Computed values

tetragonal ordered Ge0.5Sn0.5O (P4mm)
functional: rev-vdW-DF2
CBM effective mass: 0.29 mₑ

monoclinic ordered Ge2.5Si0.5N4 (Pm), (100) plane strained biaxially by -2%
functional: DFT (PBEsol)
CBM effective mass: 0.30 mₑ

orthorhombic ordered Hf0.5Ti0.5O2 (Pmc2_1), (100) plane strained biaxially by +1.5%
functional: DFT (PBEsol)
remark: doubtful: two programs disagree under PBEsol
CBM effective mass: 1.49 mₑ

cubic ordered Sn0.5Si0.5O2 (F-43m)
functional: PW91
CBM effective mass: 0.51 mₑ

trigonal InSbO4 (indium antimonate) (P3_121)
functional: r2SCAN meta-GGA
CBM effective mass: 0.34 mₑ

monoclinic SnGe3Se3Te (Pm)
functional: SCAN
remark: doubtful
CBM effective mass: 0.23 mₑ

rhombohedral ordered In1.5Al0.5O3 (R3)
functional: DFT (PBEsol)
CBM effective mass: 0.19 mₑ

tetragonal CuAgSc2Cl8 (P-4), (110) plane strained biaxially by +4.5%
functional: DFT (PBE)
CBM effective mass: 1.21 mₑ

rhombohedral CuHFCl (R3m), (0001) biaxial strain, ε_∥ = +2%, ε_⊥ = 0
functional: r²SCAN+D4
CBM effective mass: 0.39 mₑ

Be3Hg2ZnTe6 (P3m1)
functional: DFT (PBE)
CBM effective mass: 0.09 mₑ

tetragonal Sn2BiNaO6 (P4mm), at a pressure of 4.5 GPa
functional: GLLB-SC
CBM effective mass: 0.35 mₑ

tetragonal TiPbSr2O6 (P4mm), +0.5% [100] uniaxial strain
functional: DFT (PBE)
CBM effective mass: 0.30 mₑ

monoclinic ordered Ga0.125Al0.875P (Pm), -1% [010] uniaxial strain
functional: DFT (PBEsol)
CBM effective mass: 0.33 mₑ

zincblende gallium mononitride (F-43m)
functional: DFT (PBE)
CBM effective mass: 0.14 mₑ
measured: electron mass 0.15 m_e (zincblende, band edge)

orthorhombic Ta2O5 (ditantalum pentoxide) (Cmmm), (010) plane strained biaxially by +1.2%
functional: DFT (PBEsol)
remark: doubtful
CBM effective mass: 0.40 mₑ

rhombohedral Al2InB2N5 (R3m)
functional: r2SCAN meta-GGA
CBM effective mass: 0.50 mₑ